Computed values

r2SCAN with HSE06 band edges predicts that F_Se in magnesium zinc selenide (MgZn7Se8) in F-43m, #216 (an ordered alloy, on the 16e site with 3 Zn + 1 Mg neighbours at a mean 2.47 Å) (remark: the host's gap may be too narrow; this method missed its lab check) has a (+1/-1) CTL above the VBM of 2.08 eV and a (+1/-1) CTL below the CBM of 0.42 eV.

DD-RSH-CAM predicts that Mn on In's site in InAl3P4 in P-43m (an ordered alloy) (remark: less sure for a partly filled d or f shell; a charge may not be stable; this method missed its lab check) has a (+1/0) CTL above the VBM of 0.21 eV, a (+1/0) CTL below the CBM of 2.33 eV, a (0/-1) CTL above the VBM of 0.41 eV and a (0/-1) CTL below the CBM of 2.14 eV.

r2SCAN+rVV10 with HSE06 band edges gives interstitial Ru in MgZnSe2 in P-4m2 (an ordered alloy) (remark: a lower state may be missing; less sure for a partly filled d or f shell; the host's gap may be too narrow) a (+2/+1) CTL above the VBM of 1.20 eV, a (+2/+1) CTL below the CBM of 1.74 eV, a (+1/0) CTL above the VBM of 1.89 eV and a (+1/0) CTL below the CBM of 1.05 eV.

r2SCAN+rVV10 + SOC gives an adatom of Au on free-standing monolayer WS2 (2H) under 2% biaxial tension (remark: such values missed their lab check) a (+1/0) CTL above the VBM of 0.14 eV, a (+1/0) CTL below the CBM of 1.29 eV, a Fermi-level position of the +1/0 charge-state transition, with the vacuum level as zero of -5.66 eV, a (0/-1) CTL above the VBM of 1.74 eV, a (0/-1) CTL below the CBM of -0.31 eV and a Fermi-level position of the 0/-1 charge-state transition, with the vacuum level as zero of -4.05 eV.